Computed values

Within r2SCAN, Mg₂CoSe₃ (space group Cmc2₁, #36) is found to have a mass per unit volume of 3.85 g/cm³, a formation energy with respect to competing phases of 32 meV/atom and a cohesive energy of 3.67 eV atom⁻¹.
Within r²SCAN+U, Ni5GeO4(BO3)2 (space group C2/c) is found to have a calculated electronic band gap of 2.97 eV.
Ba₂RuNbO₆ (space group I4₁/amd, #141) was studied in r2SCAN, where its net magnetization equals 0.10 μB per atom.
Within HSE06, BeSiN₂ (space group R-3m, #166) is found to have a calculated direct band gap of 6.46 eV.